RPBE run on Ge diffusion along the coincidence interface of Cu(111) with Si-terminated 3C-SiC(111), matched at 13:9 surface cells, rotated by 13.9°, SiC strained by -1.4% and -1.4% (remark: the same calculation in r2SCAN missed its lab check; an idealized interface) finished: energy of the substitutional Ge above the most stable state of Ge there = 0.00 eV, energy of the pair of substitutional Ge and a vacancy on Cu sites above the most stable state of Ge there = 0.83 eV